Calculated properties

At the r²SCAN level, Li2Mg8Ni in C2/m shows a V/N of 19.6 A^3/atom.
At the r²SCAN level, Al4TaTi5 in P4/mmm, #123 shows a DOS at EF with SOC of 0.61 per eV per atom and a cohesion energy calculated with SO coupling of 4.81 eV/atom.
According to r²SCAN+U+rVV10, VPu2Cl8 in C2/m, #12 has an opposite-spin valence band edge below the VBM of 2.04 eV and a width of the fully spin-polarized energy window above the CBM of 1.70 eV.
According to r²SCAN+rVV10, SeO2 in Cc, #9 (remark: elastically unstable) has a C46 of -9.5 GPa.
At the r²SCAN+rVV10 level, BaGeSb in P-6m2, #187 shows a mean ε2 over 800–2500 nm (interband only, no Drude term) of 12.
According to r²SCAN, γ-LiIO3 has a band gap pressure coefficient of -15.5 meV/GPa, a calculated band-gap deformation potential dE_g/d ln V of 0.51 eV, a calculated logarithmic volume derivative of the minimum direct bandgap of 0.52 eV and a bulk modulus of 33.3 GPa. Experiment gives LiIO3 (P63) a bulk modulus of 33.5 GPa.
At the r²SCAN+rVV10 level, Sr6As2PN in P21/c, #14 shows a density of states effective mass for electrons of 0.21 m0, an effective density of states in the conduction band at 300 K of 2.5e+18 cm⁻³, a spacing of the two lowest CBs of 0.55 eV, a hole effective mass of 2.3 m0, a hole DOS effective mass of 4.4 m0 and an effective density of states in the valence band at 300 K of 2.3e+20 cm⁻³.
According to r²SCAN+rVV10, C7H16NPSi in P21/m has an EFG tensor eigenvalue Vzz for N of -6.97 ×10²¹ V/m², a nitrogen electric field gradient (EFG) asymmetry parameter of 0.65, a magnitude of CQ(N) of 3.45 MHz, a highest ν_NQR(N) of 3.14 MHz, an EFG tensor eigenvalue Vzz for Si of 5.79 ×10²¹ V/m² and a silicon electric field gradient (EFG) asymmetry parameter of 0.03.
According to r²SCAN, SnIn2Ba8 in Immm, #71 has a shortest Ba–Ba distance of 3.55 angstrom, a first-neighbor distance r(Ba–In) of 3.66 angstrom and a first-neighbor distance r(Ba–Sn) of 3.82 angstrom.
At the r²SCAN + SOC level, CaBa3P2N6 in P-3m1, #164 shows a magnitude of the valence-band spin splitting of 0.00 meV, a valence-band spin-splitting constant of 0.00 eV Å, a conduction-band spin splitting of 0.00 meV and a SOC-induced spin-splitting parameter α (conduction band) of 0.00 eV Å.
According to r²SCAN, Y2NiP2 in P63/mmc has a formation energy per atom of -1.53 eV/atom.
At the r²SCAN level, In8Au3La3 in C2/m, #12 shows an occupation n_5s per In atom of 1.1, a band center ε_5s − EF of occupied In states of -5.76 eV, an occupation n_5p per In atom of 2.1 and a band center ε_5p − EF of occupied In states of -3.05 eV.
According to r²SCAN, HfTi3Ru2 in P4/mmm has a real permittivity ε′ at 633 nm of 2.8 and an Im(ε) at 633 nm of 29.
According to r²SCAN, TaRu2Ge in I4/mmm, #139 has an occupation n_4p per Ge atom of 2.8 and a band center ε_4p − EF of occupied Ge states of -5.35 eV.
According to r²SCAN+U, Cr2ZnCuBa2F14 in C2/c, #15 has an EFG tensor eigenvalue Vzz for Ba of -4.44 ×10²¹ V/m², a barium electric field gradient (EFG) asymmetry parameter of 0.42, a magnitude of CQ(Ba) of 25.3 MHz, a highest ν_NQR(Ba) of 13.0 MHz, an EFG tensor eigenvalue Vzz for Cu of -23.4 ×10²¹ V/m² and a copper electric field gradient (EFG) asymmetry parameter of 0.40.
At the r²SCAN shifted to the HSE06 gap level, IrAsTe in P213, #198 shows a refractive index n (λ → ∞) of 3.95, a high-frequency dielectric constant of 15.6, a 589 nm refractive index of 4.95, a direct absorption edge (α = 1 μm⁻¹) of 2.02 eV, a calculated absorption onset relative to the band gap of 0.54 eV and a direct absorption edge (α = 10 μm⁻¹) of 2.30 eV.
According to r²SCAN, SrZn2Sn2 in I4/mmm has a hyperbolic bandwidth of 0.49 eV and a mean ε2 over 800–2500 nm (interband only, no Drude term) of 24.
According to r²SCAN, ScCrRh14 in P4/mmm has a shortest Rh–Rh distance of 2.66 angstrom, a first-neighbor distance r(Cr–Rh) of 2.70 angstrom and a first-neighbor distance r(Sc–Rh) of 2.70 angstrom.
According to r²SCAN, Mn3Y3S8 in R-3m, #166 has a PDOS(EF) of yttrium 4d orbitals per eV per atom of Y of 0.042, a PDOS(EF) of manganese 3d orbitals per eV per atom of Mn of 0.25 and a PDOS(EF) of sulfur 3p orbitals per eV per atom of S of 0.21.
At the r²SCAN level, Au5CuSi in P4/mmm, #123 shows a real permittivity ε′ at 633 nm of -17 and an Im(ε) at 633 nm of 11.
At the r²SCAN+rVV10 level, CeSrP2 in R-3m, #166 shows an electron effective mass m* of 26.00 m0.
According to r²SCAN, InPd3O6 in Cmmm, #65 has a g(EF) of 0.18 per eV per atom.
According to r²SCAN, VSrTeO6 in P312, #149 has an in-plane (ab) hole effective mass of 4.8 m0 and an effective mass of holes in the c direction of 25 m0.
At the r²SCAN level, Sc6C2PSe3 in C2/m, #12 shows a hyperbolic bandwidth of 0.02 eV and a mean ε2 over 800–2500 nm (interband only, no Drude term) of 0.83.
According to r²SCAN, Eu3Co2In15 in P4/mbm has an EFG tensor eigenvalue Vzz for Co of -1.43 ×10²¹ V/m², a cobalt electric field gradient (EFG) asymmetry parameter of 0.17, a magnitude of CQ(Co) of 14.5 MHz and a highest ν_NQR(Co) of 3.10 MHz.
According to r²SCAN, ZnSrSi in P63/mmc, #194 has a real permittivity ε′ at 633 nm of 5.8 and an Im(ε) at 633 nm of 20.
According to r²SCAN, InNi2Mg6 in Immm, #71 has a hyperbolic bandwidth of 0.00 eV and a mean ε2 over 800–2500 nm (interband only, no Drude term) of 49.
According to r²SCAN + SOC, InGeTaO6 in P-31c, #163 has a magnitude of the valence-band spin splitting of 0.00 meV, a valence-band spin-splitting constant of 0.00 eV Å, a conduction-band spin splitting of 0.00 meV and a SOC-induced spin-splitting parameter α (conduction band) of 0.00 eV Å.
At the r²SCAN level, InIr2Mg2 in P4/mbm, #127 shows a mean Bader basin volume V_Bader of Mg of 6.1 Å3, a mean Bader basin volume V_Bader of Ir of 29.3 Å3 and a mean Bader basin volume V_Bader of In of 20.6 Å3.
At the HSE level, C12H10CdN6O3 in P-1, #2 shows a calculated smallest direct band-gap energy Eg,dir of 4.12 eV and a calculated E_gap with SO coupling of 4.03 eV.
At the r²SCAN level, CoFeNpP2 in I-4m2, #119 shows a PDOS(EF) of neptunium 6d orbitals per eV per atom of Np of 0.25, a PDOS(EF) of neptunium 5f orbitals per eV per atom of Np of 0.43, a PDOS(EF) of iron 3d orbitals per eV per atom of Fe of 0.41, a PDOS(EF) of cobalt 3d orbitals per eV per atom of Co of 0.24 and a PDOS(EF) of phosphorus 3p orbitals per eV per atom of P of 0.11.
According to r²SCAN+U, CsSr2UO5 in Immm has an absolute local spin moment on U including SOC of 0.84 μ_B.